Within r2SCAN, cubic HfZr3BN3 (space group Pm-3m) is found to have a ΔHf of -1.66 eV/atom.
Within r2SCAN, Sc5P3 (space group P63/mcm) is found to have a ΔHf of -1.32 eV/atom.
orthorhombic Ca2HgTl (space group Amm2) was studied in r2SCAN, where its ΔHf equals -0.53 eV/atom.
tetragonal YCo2B2 (space group I4/mmm) was studied in r2SCAN+rVV10, where its ΔHf equals -0.53 eV/atom.
Within r2SCAN, monoclinic Ti8N2H (space group C2/m) is found to have a ΔHf of -0.83 eV/atom.
orthorhombic La3B2N4 (space group Immm) was studied in r2SCAN, where its ΔHf equals -1.51 eV/atom.
Within HSE06, tetragonal BaTi2Nb2O6 (space group I4/mmm) is found to have a ΔHf of -2.74 eV/atom.
orthorhombic CaPdIn2 (space group Cmcm) was studied in r2SCAN, where its ΔHf equals -0.71 eV/atom.